Computed values

Task: estimate the PBE result for Ge$_{3}$Mn$_{5}$ (P6$_{3}$/mcm).
Answer: heat of formation -0.09 eV per atom

Task: estimate the PBEsol result for HfZrNbN3 (P-3m1).
Answer: heat of formation -1.73 eV per atom

Task: estimate the LAK result for Ga$_{3}$GeInTe$_{7}$ (P3m1) (remark: doubtful: it includes the strain energy of another functional's geometry).
Answer: heat of formation -0.11 eV per atom

Q: What does PBE give for Ni$_{6}$SbTe$_{2}$ (I4mm)?
A: The heat of formation is 0.00 eV per atom.

Q: What does MACE-MPA-0 (machine-learned potential) give for AlLaNb$_{2}$O$_{8}$ (Cm) (remark: doubtful: it relaxed to a cell whose proportions differ from the given one's by over 8%)?
A: The heat of formation is -2.94 eV per atom.

Task: estimate the LDA result for Cr$_{5}$W$_{3}$ (Cmm2) (remark: doubtful: it includes the strain energy of another functional's geometry).
Answer: heat of formation 0.14 eV per atom

Q: What does LDA give for TiO$_{2}$ (titania) (P3$_{1}$21) (remark: doubtful: it includes the strain energy of another functional's geometry)?
A: The heat of formation is -3.22 eV per atom.
In experiments on TiO2 (phase not stated), the formation enthalpy is -218 kcal/mol, or -3.151 eV/atom (298 K).

Q: What does MACE-MPA-0 (machine-learned potential) give for CdZn3S4 (P-43m)?
A: The heat of formation is -0.76 eV per atom.

Task: estimate the PBE result for Al$_{2}$AsP (Cc) (remark: doubtful: it includes the strain energy of another functional's geometry).
Answer: heat of formation -0.57 eV per atom

Q: What does MACE-MPA-0 (machine-learned potential) give for Ba$_{2}$O$_{6}$ReTi (Fm$\bar{3}$m)?
A: The heat of formation is -2.68 eV per atom.

Q: What does PBE+U give for Cr$_{3}$F$_{6}$NaO$_{2}$ (P2$_{1}$/c)?
A: The heat of formation is -2.83 eV per atom.

Q: What does MACE-MPA-0 (machine-learned potential) give for Ba$_{4}$O$_{15}$PbSn$_{5}$ (P4/mmm)?
A: The heat of formation is -2.16 eV per atom.

Task: estimate the PBE result for O$_{6}$Si$_{2}$Ti (C222) (remark: doubtful: it includes the strain energy of another functional's geometry).
Answer: heat of formation -2.89 eV per atom

Task: estimate the AM05 result for C$_{2}$CrTa$_{3}$ (P6$_{3}$/mmc).
Answer: heat of formation -0.31 eV per atom

Task: estimate the vdW-DF result for IrO$_{4}$Pt (Cmmm).
Answer: heat of formation -0.77 eV per atom

Task: estimate the PBE result for rock-salt hafnium monocarbide (Fm$\bar{3}$m).
Answer: heat of formation -0.99 eV per atom
Experiment gives HfC (Fm-3m) a formation enthalpy of -52.3 kcal/mol (298 K).